| compound | case | functional | remark | ΔE_diss(0 K) [eV] |
|---|---|---|---|---|
| the gas-phase dissociation CH2CHO → CH2=C=O + H | parent molecule: vinoxy radical | r2SCAN-D4//ωB97X-D3(BJ) | not checked against measurements | 1.58 |
| the gas-phase dissociation IrCp(C2H4)(CO) → Ir(C2H4)(CO) + Cp | - | ωB97M-V//ωB97X-D3(BJ) | not checked against measurements | 4.09 |
| gas-phase dissociation GeMe → Ge + CH3 | - | CCSD(T)//ωB97X-D3(BJ) | not checked against measurements; an atom's spin-orbit lowering may be too small | 2.56 |
| unimolecular decomposition of IrF2Cl(g) to IrF2(g) and Cl(g) | - | r2SCAN-D4//ωB97X-D3(BJ) | not checked against measurements | 3.05 |
| gas-phase dissociation SnMe3(NHMe) → SnMe3 + NHMe | - | ωB97M-V//ωB97X-D3(BJ) | not checked against measurements | 2.96 |
| unimolecular decomposition of SiH2FCl(g) to SiHFCl(g) and H(g) | - | B2GP-PLYP-D3(BJ)//ωB97X-D3(BJ) | not checked against measurements | 3.90 |
| gas-phase dissociation BMeI → BMe + I | - | B2GP-PLYP-D3(BJ)//ωB97X-D3(BJ) | not checked against measurements | 2.53 |
| gas-phase dissociation MoO(OMe)2 → Mo(OMe)2 + O | - | B2GP-PLYP-D3(BJ)//ωB97X-D3(BJ) | not checked against measurements; a ground state's spin is unsure | 7.00 |
| MoBr2 + CO dissociation channel of the isolated MoBr2(CO) molecule | - | B2GP-PLYP-D3(BJ)//ωB97X-D3(BJ) | not checked against measurements | 1.12 |
| the gas-phase dissociation BHBr → BBr + H | - | PBE0-D3(BJ)//ωB97X-D3(BJ) | not checked against measurements | 2.94 |
| unimolecular decomposition of GeF4(OH2)(g) to GeF3(OH2)(g) and F(g) | - | PBE0-D3(BJ)//ωB97X-D3(BJ) | not checked against measurements | 5.00 |
| gas-phase dissociation Si(OH)(OEt)3 → Si(OEt)3 + OH | - | ωB97M-V//ωB97X-D3(BJ) | not checked against measurements | 5.95 |
| gas-phase dissociation SeCl(SMe) → Se(SMe) + Cl | - | CCSD(T)//ωB97X-D3(BJ) | not checked against measurements | 2.33 |
| gas-phase dissociation AlMe2Et → AlMe2 + C2H5 | - | B2GP-PLYP-D3(BJ)//ωB97X-D3(BJ) | not checked against measurements | 3.20 |
| gas-phase dissociation GaMeBr → GaMe + Br | - | PBE0-D3(BJ)//ωB97X-D3(BJ) | not checked against measurements | 2.49 |
| the gas-phase dissociation Ni(MeCp)H → Ni(MeCp) + H | - | r2SCAN-D4//ωB97X-D3(BJ) | not checked against measurements | 3.21 |
| PH + NH2 dissociation channel of the isolated PH(NH2) molecule | - | CCSD(T)//ωB97X-D3(BJ) | not checked against measurements; a structure keeps a stray imaginary mode | 3.22 |
| gas-phase dissociation GeMe3(NHMe) → GeMe3 + NHMe | - | PBE0-D3(BJ)//ωB97X-D3(BJ) | not checked against measurements | 3.34 |
| gas-phase dissociation MoO2Me → MoO2 + CH3 | - | PBE0-D3(BJ)//ωB97X-D3(BJ) | not checked against measurements | 2.97 |
| the gas-phase dissociation SiCl3 → SiCl2 + Cl | - | CCSD(T)//ωB97X-D3(BJ) | not checked against measurements | 2.77 |
| gas-phase dissociation ZnCl(StBu) → ZnCl + StBu | - | PBE0-D3(BJ)//ωB97X-D3(BJ) | not checked against measurements | 3.32 |
| unimolecular decomposition of MoOI2(g) to MoOI(g) and I(g) | - | ωB97M-V//ωB97X-D3(BJ) | not checked against measurements | 3.02 |
| the gas-phase dissociation SiFCl → SiF + Cl | - | PBE0-D3(BJ)//ωB97X-D3(BJ) | not checked against measurements | 4.60 |
| the gas-phase dissociation OsBr3 → OsBr2 + Br | - | PBE0-D3(BJ)//ωB97X-D3(BJ) | not checked against measurements | 2.75 |
| gas-phase dissociation BMe2(NMe3) → BMe(NMe3) + CH3 | - | ωB97M-V//ωB97X-D3(BJ) | not checked against measurements | 3.62 |
| the gas-phase dissociation HNMe2 → NMe2 + H | parent molecule: dimethylamine | ωB97M-V//ωB97X-D3(BJ) | not checked against measurements | 3.92 |
| the gas-phase dissociation Pt(MeCp)Me3 → PtMe3 + MeCp | - | PBE0-D3(BJ)//ωB97X-D3(BJ) | not checked against measurements | 3.14 |
| gas-phase dissociation GeMe(OH)2 → Ge(OH)2 + CH3 | - | B2GP-PLYP-D3(BJ)//ωB97X-D3(BJ) | not checked against measurements | 0.96 |
| gas-phase dissociation Co(CO)(NO)(SMe2) → Co(CO)(NO) + Me2S | - | PBE0-D3(BJ)//ωB97X-D3(BJ) | not checked against measurements | 1.26 |
| dimer-to-monomer reaction (AlBr3)2 → AlBr3 + AlBr3 in the vapor phase | - | PBE0-D3(BJ)//ωB97X-D3(BJ) | not checked against measurements | 1.32 |
| the gas-phase dissociation RhCp(C2H4)(CO) → Rh(C2H4)(CO) + Cp | - | r2SCAN-D4//ωB97X-D3(BJ) | not checked against measurements | 3.59 |
| gas-phase dissociation ZnMe(nBu) → ZnMe + nBu | - | PBE0-D3(BJ)//ωB97X-D3(BJ) | not checked against measurements | 2.79 |